At the r2SCAN ΔSCF on r2SCAN+rVV10 geometries level, a surface Zn atom (bonded to 3 O, and to Cl of the adsorbate; 1.4 Å below the adsorbate-free surface's top heavy atom; one of 3 alike) beside reacted BCl3 (split into BCl (on O) and 2 × Cl (on Zn)) on hydroxylated wurtzite ZnO(0001), with 5.6 bridging OH per nm² (coverage 0.92 per nm²) (remark: its lab check passed, but had no case like this; the slab has an unscreened polarization field; the slab's own field lowers the top's lines by roughly 0.2 eV against the substrate's; its calibration, in a metal, may not carry over; other products may be lower) shows an E$_B$(Zn 2p3/2) (adsorbate-free surface E$_{vac}$ = 0, calibrated to one experimental line) of 1024.52 eV. At the HSE06 ΔSCF on r2SCAN+rVV10 geometries level, a surface Zn atom (bonded to 3 O, and to F of the adsorbate; 1.6 Å below the adsorbate-free surface's top heavy atom) beside intact adsorbed BF3 on clean a-InGaZnO$_4$ slab (θ = 0.86 nm⁻²) (remark: its lab check passed, but had no case like this; one small patch, and a learned potential made the glass; its calibration, in a metal, may not carry over) shows an E$_B$(Zn 2p3/2) (adsorbate-free surface E$_{vac}$ = 0, calibrated to one experimental line) of 1027.84 eV.